Simulation summary

Q: What does transition-state theory on PBE0-D3(BJ) give for the gas-phase reaction Ge(dmap)2 + H2O → Ge(OH)(dmap) + Hdmap (dmap: 1-dimethylamino-2-propoxo) (remark: not checked against measurements; the barrier from the reactants' complex may be much higher)?
A: The base-10 logarithm of the per-molecule reaction rate in s⁻¹ at 200 °C and p(co-reactant) = 100 Pa is -3.1, the base-10 logarithm of the per-molecule reaction rate in s⁻¹ at 300 °C and p(co-reactant) = 100 Pa is -2.2 and the base-10 logarithm of the per-molecule reaction rate in s⁻¹ at 400 °C and p(co-reactant) = 100 Pa is -1.6.

Task: estimate the rev-vdW-DF2 result for the Si-terminated (112) slab of tetragonal MoSi2 with Sn substituted at one Si site 0.5 Å below the surface (remark: this method missed its lab check on pure metals).
Answer: ΔE_sub for host + α-Sn(s) → Sn-substituted host + Si(s) 0.12 eV and solute segregation energy (zero at the corresponding site 4.4 Å deep, negative where this site is more stable) -1.67 eV

Task: estimate the r2SCAN+rVV10 result for tetragonal (P42/nmc) HfO2 with Y on 6.25% of the cation sites and compensating vacancies on 1.56% of the O sites (stress-free, one quasi-random Hf30Y2O63 cell).
Answer: average transverse effective charge Z*T of Y 3.97 e, average transverse effective charge Z*T of Hf 5.25 e and average transverse effective charge Z*T of O -2.63 e

Q: What does B2GP-PLYP-D3(BJ)//ωB97X-D3(BJ) give for the gas-phase dissociative electron attachment e⁻ + Nb(vinyl)Cl4 → NbCl4⁻ + C2H3 (remark: not checked against measurements)?
A: The thermochemical threshold at 0 K is -0.33 eV.